DFT results

Calculations on the Rh(C) defect in C (Fd-3m) (charge 0, spin 1/2, about C3v symmetry, nucleus: C with 4 C at 1.52 to 1.55 Å, 5.44 Å from the atom with the most spin, mean of 3 alike) with HSE yield an isotropic ¹³C hyperfine coupling a of 11.0 MHz, an axial ¹³C hyperfine coupling b (A∥ = a + 2b) of 1.12 MHz, a net spin on the atom (in its Voronoi cell) of 0.009 electrons, a net s spin on the atom (in its PAW sphere) of 0.001 electrons and a net p spin on the atom (in its PAW sphere) of 0.005 electrons.